Tb3AlC (Pm-3m) was studied in DFT (r2SCAN) (remark: 4f moments left out), where its net magnetization equals 0.00 μB/atom.

Substitutional nitrogen on the oxygen site in ScRhV2O8 (No. 12) was studied in r²SCAN, against HSE06's band edges, where its donor level below the CBM equals 2.32 eV, its acceptor charge transition level referenced to the VBM equals 1.38 eV and its deepest defect level measured from the nearest band edge equals 1.38 eV.

Zr2Ti5N8 (No. 12) was studied in DFT (r2SCAN), where its theoretical density equals 5.52 g cm⁻³, its atomization energy per atom equals 6.69 eV atom⁻¹ and its density of states at the Fermi level equals 0.31 per eV per atom.

Within r²SCAN+rVV10, NiPdO4 (No. 10) is found to have a mean atomic volume of 10.6 A^3/atom.

Within G₀W₀@r²SCAN, Zn3AsI3 (No. 38) (start: r²SCAN) is found to have a lowest direct QP gap from one-shot GW starting from r2SCAN of 2.64 eV and an Eg,dir − Eg (G0W0 on r2SCAN) of 0.00 eV.

K2PtPb (Cmcm) was studied in r²SCAN+rVV10, where its theoretical density equals 6.33 g cm⁻³, its atomization energy per atom equals 2.90 eV atom⁻¹ and its density of states at the Fermi level equals 0.59 per eV per atom.

Within DFT (r2SCAN), ScAlTeO6 (No. 149) is found to have a theoretical density of 5.04 g cm⁻³, an E_hull (compound itself excluded from the hull) of 24 meV per atom and an atomization energy per atom of 5.51 eV atom⁻¹.

a dilute solid solution of gold in aluminum held at 225 °C and +0.6 GPa was studied in DFT-PBEsol (remark: positive pressure is hydrostatic tension), where its vacancy-impurity binding energy EB equals 0.135 eV, its migration barrier for solute–vacancy exchange equals 0.506 eV and its ν0 equals 0.815 THz.

HfO2: the (−111) surface of monoclinic HfO2 with 2 F, 2 N, 1 O and 1 H added, structure 9c14bf was studied in our DFT code (PBEsol), where its E − E_initial equals -0.32 eV.

Li2Nb8Rh7Pt2 (No. 166) was studied in r²SCAN+rVV10, where its mean atomic volume equals 15.7 A^3/atom.

Rb2SnCl6 (Fm-3m) was studied in r²SCAN+rVV10, where its electron band mass equals 0.50 mₑ.

Cs2Mg(CO3)2 (0001) (No. 166) was studied in HSE06, with the vacuum from r²SCAN+rVV10, where its E_vac − E_VBM (HSE06) equals 3.84 eV and its HSE06 electron affinity of the most stable surface equals -2.17 eV.

NaInSi2O6 (No. 15) was studied in hybrid DFT (HSE06), where its calculated smallest direct band-gap energy Eg,dir equals 5.81 eV.

K4TeI2 (No. 164) was studied in r²SCAN+rVV10, where its theoretical density equals 2.58 g cm⁻³, its E_hull (compound itself excluded from the hull) equals 125 meV per atom and its atomization energy per atom equals 2.66 eV atom⁻¹.

Within r²SCAN+rVV10, Li4TeI2 (No. 164) is found to have a net magnetization of 0.00 μB/atom.

La3ThN4 (Pm-3m) was studied in DFT (r2SCAN), where its formation energy per atom equals -1.59 eV atom⁻¹.

CaLuAu2 (331) (No. 225) was studied in DFT (r2SCAN), where its surface energy σ equals 0.93 J/m2.

dysprosium sesquisulfide (100) (No. 62) was studied in DFT (r2SCAN) (remark: 4f levels left out), where its valence band maximum below the vacuum level equals 5.73 eV.

RbBiCo2O6 (No. 148) was studied in DFT (r2SCAN), where its mean atomic volume equals 15.7 A^3/atom.

Within DFT-PBE, KPt2 (110) (No. 227) is found to have a WF of 3.62 eV.

lanthanum ditelluride (No. 139) was studied in DFT-PBE, where its net magnetization equals 0.00 μB/atom.

the HO–Si(O)–Si(O)–SH surface dimer at ε = +0.5% was studied in VASP (PBE, initial state), where its O 1s CLS equals -0.43 eV and its Si 2p binding energy shift of the right atom equals 0.42 eV.

PdAgSn2 (No. 164) was studied in DFT (r2SCAN), where its theoretical density equals 8.69 g cm⁻³, its E_hull (compound itself excluded from the hull) equals 46 meV per atom, its atomization energy per atom equals 3.56 eV atom⁻¹ and its density of states at the Fermi level equals 0.34 per eV per atom.

NaYCdF6 (Imm2) was studied in DFT (r2SCAN), where its calculated band gap Eg equals 5.59 eV.

Ti2WAl2C4 (No. 194) was studied in DFT (r2SCAN), where its mean atomic volume equals 10.8 A^3/atom.

Within TASK, In3SnBr5 (P21/m) is found to have a calculated Eg^dir − Eg (TASK) of 0.37 eV.

Within DFT (r2SCAN), β-silver tetraiodomercurate(II) is found to have a theoretical density of 5.74 g cm⁻³ and an atomization energy per atom of 1.93 eV atom⁻¹. When it is measured, the density is 6.02 g/cm³.

Within DFT (r2SCAN), strontium thioaluminate (No. 97) is found to have a net magnetization of 0.00 μB/atom.

Ga2O3, doped with 10^18 cm⁻³ Mg, grown at 1000 °C with anion share 0.67 and 10^0 bar of hydrogen, annealed at 950 °C was studied in our DFT code (r²SCAN) (remark: hydrogen from H2 or its compound with the anion, whichever gives it the lower chemical potential), where its acceptor ionisation energy equals 0.385 eV.

Within DFT-PBEsol, the Si3Ge5-on-Ge heterostructure at a strain of −0.6% is found to have a strain magnitude in the barrier of 1.01 %.

Within DFT (r2SCAN), SrLaNi2N2 (No. 31) is found to have a mean atomic volume of 17.1 A^3/atom.

Within hybrid DFT (HSE06), delafossite AgRhO2 is found to have a calculated smallest direct band-gap energy Eg,dir of 2.45 eV.